| Crystal | Space group | System | Method | Result |
|---|---|---|---|---|
| MnNi6Ga | P4/mmm, tetragonal | Cu_Ni (next to 4 Mn and 8 Ni), 1 out of 24 | r²SCAN+rVV10 | density of states N(E) averaged over approximately E_F ± 0.4 eV 0.626 states/eV per atom; spin polarisation in the vicinity of the Fermi level -33.27 %; net spin magnetisation per cell 25.48 μB; maximum spin magnetic moment on a single atom 3.629 μB |
| ZrFe4Al8 | I4/mmm, tetragonal | Zr_Fe (q = 0), supercell size: 26 atoms | DFT-PBEsol | density of states N(E) averaged over approximately E_F ± 0.4 eV 0.579 states/eV per atom; spin polarisation in the vicinity of the Fermi level -12.98 %; net spin magnetisation per cell 6.47 μB; maximum spin magnetic moment on a single atom 1.267 μB |
| VMo3Ga2C2 | P3m1 | - | DFT-r2SCAN | density of states N(E) averaged over approximately E_F ± 0.4 eV 0.577 states/eV per atom |
| TiNi2Cu | P4/mmm, tetragonal | - | DFT-r2SCAN | density of states N(E) averaged over approximately E_F ± 0.4 eV 0.456 states/eV per atom |
| TiMoAl4 | I-4m2, tetragonal | Va_Al (q = 0) (next to 8 Al and 4 Ti), supercell size: 48 atoms | DFT (LDA) | density of states N(E) averaged over approximately E_F ± 0.4 eV 0.646 states/eV per atom |
| Zr6IrTe2 | P31m, trigonal | Ir_Te (q = 0), supercell size: 27 atoms | DFT (LDA) | density of states N(E) averaged over approximately E_F ± 0.4 eV 0.872 states/eV per atom |
| BaCa2LaNi | P4/mmm | neutral Ca-on-La antisite, 30-atom cell | DFT-PBEsol | density of states N(E) averaged over approximately E_F ± 0.4 eV 0.979 states/eV per atom |
| Hf6ZrCN6 | R3m, rhombohedral | - | DFT-PBEsol | density of states N(E) averaged over approximately E_F ± 0.4 eV 0.283 states/eV per atom |